Computed values

1T-VCl2 (No. 164) by LDA (remark: not the ground state) → G_H 19.61 GPa, aggregate Young's modulus Y (VRH) 49.95 GPa, single-crystal elastic constant C11 98.52 GPa, single-crystal elastic constant C12 29.61 GPa, single-crystal elastic constant C13 18.90 GPa, single-crystal elastic constant C33 38.10 GPa
MgCdZnO3 (No. 156), -2% biaxial strain in the (11-20) plane by PBEsol (remark: doubtful) → m_h* (harmonic average over directions) 1.086 mₑ
PbMgSSe (P63mc) by r2SCAN → calculated minimum direct band gap 2.394 eV
Pt2S2SeTe (No. 12), +1% uniaxial strain along [010], other dimensions held by rev-vdW-DF2 → mean density of states in a window of roughly ±0.4 eV centred on E_F 0.277 states/eV per atom, strain energy E_s 0.997 meV per atom, stress along the uniaxial loading direction (positive for tension) 1.609 GPa
ordered Ga0.5Al0.5As (No. 156) by MACE-MPA-0+D3(BJ) (machine-learned potential) → single-crystal elastic constant C44 26.50 GPa, Hill-averaged Poisson ratio 0.322, empirically estimated Vickers hardness 5.041 GPa, polycrystalline longitudinal sound velocity 5.335 km s⁻¹, polycrystalline transverse sound velocity 2.736 km s⁻¹, Debye temperature from elastic constants 321.1 K
K3OCl (Pm-3m) by GW (G₀W₀@PBE) → calculated minimum direct band gap 2.832 eV
La2ScTiO6 (No. 123) by PBE (remark: doubtful) → net spin moment 0.1 μB per atom
ZrSn3S8 (No. 12), -0.5% uniaxial strain along [010] by MACE-MPA-0+D3(BJ) (machine-learned potential) → atomic volume 22 Å3/atom
SrCdF4 (R-3m) by PBEsol (remark: without LO-TO splitting) → highest optical phonon frequency at Γ 333 cm^-1
CoCl2, sheet by rVV10 → net spin moment 1.0 μB per atom
Co5Mo3 (No. 155), on the lattice of W5Mo3 by AM05 (remark: doubtful) → mean density of states in a window of roughly ±0.2 eV centred on E_F 1.355 states/eV per atom
CaRu2HfO6 (R32), on the lattice of CaAl2HfO6 by PBE → net spin moment 0.2 μB per atom